Calculated properties

Task: estimate the DFT-PBEsol result for Al₆PAs₅ (C222, orthorhombic).
Answer: longitudinal wave velocity of the polycrystalline aggregate 6.066 km s⁻¹, polycrystalline transverse sound velocity 3.401 km s⁻¹ and Debye temperature ΘD from the average sound velocity 399.2 K

Q: What does HISS give for ScIn₃N₄ (P4̄3m, cubic)?
A: The lowest zone-center optical phonon frequency (negative if imaginary) is 131.8 1/cm.

Task: estimate the DFT-HSE06 result for K₂AgSb (Cmcm, orthorhombic) (uniaxially strained by -1.5% along [100]).
Answer: computed Eg (direct) 1.948 eV, energy difference ΔE with respect to the unstrained lattice 0.960 meV/atom and stress along the uniaxial loading direction (positive for tension) -0.572 GPa

Task: estimate the DFT-PBEsol result for K₂BaW₂O₈ (R3̄m, rhombohedral) (remark: doubtful).
Answer: reciprocal of the direction-averaged inverse hole effective mass 3.997 m₀

Q: What does DFT-r2SCAN give for Cr₂InB₂ (Cmmm, orthorhombic) (uniaxially strained by +1.5% along [010])?
A: The maximum first-shell bond length around indium is 2.928 Å and the mean ε_trans is -0.339 %.

Q: What does DFT-PBEsol give for Cs₂SeF₂Cl₄ (I4/mmm, tetragonal) (uniaxially strained by +1.5% along [110]) (remark: without LO-TO splitting)?
A: The highest Γ-point phonon frequency is 450 1/cm.

Task: estimate the DFT-r2SCAN result for Al₄P₃N (Pm3̄m, cubic) (remark: doubtful: the cell and its end members may not have kept one structure).
Answer: energy relative to the composition-weighted average of AlN and AlP in their Fm3̄m forms 408.5 meV/atom

Task: estimate the DFT (LDA) result for Ti2HfZn (I4/mmm).
Answer: near-Fermi-level density of states (DOS, window half-width ≈ 0.2 eV) 0.806 states/eV per atom and Fermi-surface average of vF 2.373 10⁵ m/s

Task: estimate the HSE06+BSE result for TiGeO₄ (P2/c, monoclinic) (at the lattice parameters of SnGeO₄).
Answer: ground-state direct-exciton binding energy 0.490 eV and real part of the complex refractive index at 589 nm with excitonic effects 2.448

Task: estimate the PBEsol+DMFT result for Hf₃NbN₄ (P6̄m2, hexagonal).
Answer: maximum long-time d-shell magnetic moment in the paramagnetic phase 0.069 μB, maximum short-time (τ = 0) d-shell moment 1.579 μB and mass enhancement m*/m 1.016

Experiment gives PtS (tetragonal, B17, P42/mmc) a band gap of 0.64 eV (polycrystal, thermal gap, p-type).
Task: estimate the LAK result for PtS (P4₂/m, tetragonal).
Answer: computed E_gap 0.56 eV

Q: What does DFT-HSE06 give for ullmannite-type IrBiTe?
A: The computed E_gap is 0.96 eV.